Calculated properties

the gas-phase reaction BCl(NMe2)2 → BCl(NMe2) + NMe2; a collision-limit estimate on ωB97M-V//PBE0-D3(BJ) (remark: not checked against measurements); log10 of the upper limit to the high-pressure-limit rate constant (s⁻¹) at 200 °C -31.8; log10 of the upper limit to the high-pressure-limit rate constant (s⁻¹) at 300 °C -22.7; log10 of the upper limit to the high-pressure-limit rate constant (s⁻¹) at 400 °C -16.3
gas-phase reaction Pd(iPr-fmd)2 → Pd(iPr-fmd) + iPr-fmd, iPr-fmd: N,N'-diisopropylformamidinato; a collision-limit estimate on ωB97M(2)//PBE0-D3(BJ) (remark: not checked against measurements); log10 of the upper limit to the high-pressure-limit rate constant (s⁻¹) at 200 °C -16.7; log10 of the upper limit to the high-pressure-limit rate constant (s⁻¹) at 300 °C -9.9; log10 of the upper limit to the high-pressure-limit rate constant (s⁻¹) at 400 °C -5.2
the gas-phase reaction TaI4 → TaI3 + I; a collision-limit estimate on ωB97M(2)//PBE0-D3(BJ) (remark: not checked against measurements); log10 of the upper limit to the high-pressure-limit rate constant (s⁻¹) at 200 °C -16.5; log10 of the upper limit to the high-pressure-limit rate constant (s⁻¹) at 300 °C -10.5; log10 of the upper limit to the high-pressure-limit rate constant (s⁻¹) at 400 °C -6.4
gas-phase reaction AlMeCl2(NH3) → AlMeCl2 + NH3; a collision-limit estimate on PBE0-D3(BJ) (remark: not checked against measurements); log10 of the upper limit to the high-pressure-limit rate constant (s⁻¹) at 200 °C 2.4; log10 of the upper limit to the high-pressure-limit rate constant (s⁻¹) at 300 °C 4.9; log10 of the upper limit to the high-pressure-limit rate constant (s⁻¹) at 400 °C 6.7